{"compound": "cubic TiFeCoSi", "space_group": "F4̄3m", "method": "the RPA on formation and cohesion (on r²SCAN's orbitals)", "remark": "from hcp Ti and ferromagnetic hcp Co", "formation energy in the random phase approximation [eV per atom]": -0.486}
{"compound": "orthorhombic NiIn₅", "space_group": "Pmma", "method": "the RPA on formation and cohesion (on r²SCAN's orbitals)", "remark": "from fcc In", "formation energy in the random phase approximation [eV per atom]": -0.07}
{"compound": "cubic HfMnNi₄", "space_group": "F4̄3m", "method": "the RPA on formation and cohesion (on r²SCAN's orbitals)", "remark": "from α-Mn", "formation energy in the random phase approximation [eV per atom]": -0.364}
{"compound": "monoclinic Ti₈C₃N₄", "space_group": "C2/m", "method": "the RPA on formation and cohesion (on r²SCAN's orbitals)", "remark": "from hcp Ti", "formation energy in the random phase approximation [eV per atom]": -1.38}
{"compound": "monoclinic TeSe₂", "space_group": "C2", "method": "the RPA on formation and cohesion (on r²SCAN's orbitals)", "formation energy in the random phase approximation [eV per atom]": -0.01, "atomisation energy per atom within the random phase approximation (RPA) [eV per atom]": 2.33}
{"compound": "cubic Laves phase LaOs₂", "method": "the RPA on formation and cohesion (on r²SCAN's orbitals)", "formation energy in the random phase approximation [eV per atom]": 0.051}
{"compound": "KLiTe", "space_group": "P4/nmm", "method": "the RPA on formation and cohesion (on r²SCAN's orbitals)", "formation energy in the random phase approximation [eV per atom]": -1.273}
{"compound": "brownmillerite Sr2In2O5", "space_group": "Ima2", "method": "the RPA on formation and cohesion (on r²SCAN's orbitals)", "remark": "from fcc In", "formation energy in the random phase approximation [eV per atom]": -2.39}